Computed values

Q: What does HSE06-D3(BJ) on r2SCAN+rVV10 geometries give for a parallel bilayer of ZrS2 on H-MoTe2 midway between AbA BcA and AbA CaB stacking (sites lettered from the bottom, anions in capitals, strained to a common lattice) (remark: not checked against measurements; sensitive to the layer spacing, which this method didn't relax)?
A: The energy relative to AbA BcA stacking is 46.09 meV per unit cell.

Task: estimate the r2SCAN molecular dynamics result for the recoil ejection of SiCl from the surface of Si₀.₅Ge₀.₅(100)-(2×1):Cl surface with one Cl bonded to each dimer atom (kick along the outward normal to the group SiCl as a whole, which has 1 Si-Si and 2 Si-Ge bonds to the surface and whose Si lies 2.05 Å below the highest atom, 1.22 nm² cell at 0 K, one trajectory after a recoil of 7.958 eV).
Answer: force pulling the SiCl back (at 125.78 fs) 0.52 eV/Å, force pulling the SiCl back (at 156.07 fs) 0.38 eV/Å and force pulling the SiCl back (at 190.86 fs) 0.20 eV/Å

Task: estimate the r2SCAN+rVV10 result for K adatom on free-standing O-doped 1H-MoS₂ monolayer (one upper-face S replaced by O) (remark: not checked against measurements).
Answer: barrier to pass through the sheet from where it lands (from above) 10.25 eV and barrier to pass through the sheet from where it lands (from below) 9.79 eV

Task: estimate the r2SCAN+rVV10 result for wurtzite GaN with 8.33% Sc on the cation sublattice ((0001) film at +2% biaxial strain, one quasi-random Ga44Sc4N48 cell).
Answer: mean Bader charge of Ga 1.65 e, mean Bader charge of Sc 1.91 e and mean Bader charge of N -1.67 e